Simulation summary

Compound & System & Theory & Remark & E$_{bind}$ (> 0 if bound) relative to interstitial F 5.1 Å into amorphous Al$_{2}$O$_{3}$, E$_{F}$ at VBM (a-Al$_{2}$O$_{3}$) [eV] & Binding energy (positive if bound) relative to interstitial F 5.1 Å into the amorphous Al$_{2}$O$_{3}$, Fermi level at mid-gap of amorphous Al$_{2}$O$_{3}$ [eV] \\
\hline
near-interfacial V_O defect with one F atom added, a-Al$_{2}$O$_{3}$ on a-SiO$_{2}$ & 1.2 Å into the amorphous Al2O3 from interface 1 & HSE06 hybrid DFT & one site in one model; a nearby site is lower; a lower state of another sort isn't counted; includes a wider rearrangement of the stack; a lower structure may be missing; not checked against measurements & -0.26 & 1.87 \\